| Formula | Symmetry | System | Theory | Result |
|---|---|---|---|---|
| monoclinic Li<sub>5</sub>ZnCu | C2 | - | vdW-DF-C09 | density of states within about 0.4 eV of the Fermi level 0.372 states/eV per atom |
| trigonal Pt<sub>3</sub>Pd<sub>2</sub>Zn<sub>4</sub> | P-3m1 | neutral missing Pd atom (v<sub>Pd</sub>), 36-atom cell | r2SCAN | density of states within about 0.4 eV of the Fermi level 0.297 states/eV per atom |
| TiPt4Se5Te5 | P3m1 | P substituting for Te (site 2 of 5), 20% P | LDA | density of states within about 0.4 eV of the Fermi level 0.400 states/eV per atom; net spin moment of the cell 0.000 μB; largest spin moment on one atom 0.000 μB |
| Ta2Nb2VN5 | P-6m2 | neutral N interstitial, 40-atom cell | SOGGA | density of states within about 0.4 eV of the Fermi level 0.175 states/eV per atom |
| 1T-HfTe2 | P-3m1 | neutral Hf vacancy, 27-atom cell | rev-vdW-DF2 | density of states within about 0.4 eV of the Fermi level 0.398 states/eV per atom |
| PdPtSn | P-62m | Ag substituting for Pt, 1 in 9 | LDA | density of states within about 0.4 eV of the Fermi level 0.252 states/eV per atom |
| LaZrTe3 | C2/m | - | PBEsol | density of states within about 0.4 eV of the Fermi level 0.508 states/eV per atom |
| monoclinic Ag<sub>3</sub>Zn<sub>3</sub>Al<sub>2</sub> | C2/m | neutral Al-on-Ag antisite defect (Al<sub>Ag</sub>) (14-fold site), 32-atom cell | HSE06 | density of states within about 0.4 eV of the Fermi level 0.203 states/eV per atom |